Simulation summary

formula & symmetry & theory & static ε$_{r}$ & expt. \\
\hline
Li$_{3}$La$_{3}$W$_{2}$O$_{12}$ & P1 & r2SCAN & 28 & - \\
Na$_{2}$SO$_{4}$ & C2 & HSE06 & 6 & Na2SO4 (Fddd): static permittivity 7.9 (298 K) \\
KMg2Cd2As3 & P-4m2 & PBEsol & 21 & - \\
RbVMoO$_{6}$ & Cc & r2SCAN & 31 & - \\
AlVO$_{4}$ & Fd$\bar{3}$m & r2SCAN & 10 & - \\
La$_{2}$InGaO$_{6}$ & P2$_{1}$/c & r2SCAN & 24 & - \\
Na$_{2}$Se$_{2}$ & P6$_{3}$/mmc & r2SCAN+rVV10 & 8 & - \\
Tb3CuSnSe7 & P63, hexagonal & r2SCAN & 17 & - \\
BaZnB2O5 & C2 & r2SCAN+rVV10 & 7 & - \\
LiSrN & P4$_{2}$/mmc & r2SCAN & 12 & - \\
Mg$_{2}$SnS$_{4}$ & Pnma & r2SCAN & 10 & - \\
TlCuThTe$_{3}$ & Cmcm & r2SCAN+rVV10 & 20 & - \\
NaAuTe & Pnma & r2SCAN+rVV10 & 13 & - \\
KAlSi$_{2}$O$_{6}$ & P2$_{1}$ & PBEsol & 6 & KAlSi2O6 (leucite, I41/a): static permittivity 7.13 (above 1 MHz) \\
Na$_{2}$SrTa$_{2}$O$_{7}$ & I4/mmm & r2SCAN & 110 & - \\
K$_{8}$Li$_{6}$Be$_{6}$GeF$_{30}$ & Pm$\bar{3}$ & r2SCAN+rVV10 & 4 & - \\
ZnPt(CN)$_{4}$ & P$\bar{4}$2m & r2SCAN & 4 & - \\
In6MoO12 & R-3 & r2SCAN & 72 & - \\
LiAcSbH & P3m1 & HSE06 & 18 & - \\
BaCl$_{2}$ & P$\bar{6}$2m & r2SCAN & 11 & BaCl2 (Pnma): static permittivity 11.4 (293 K, anhydrous) \\
Sr$_{3}$Ta$_{2}$O$_{8}$ & Pm & r2SCAN & 38 & - \\
SrCd(SeCN)$_{4}$ & P$\bar{1}$ & r2SCAN & 11 & - \\
Y$_{2}$Ti$_{3}$MoO$_{12}$ & P2$_{1}$/c & r2SCAN & 76 & - \\
MgSc$_{2}$O$_{4}$ & Fd$\bar{3}$m & r2SCAN & 14 & - \\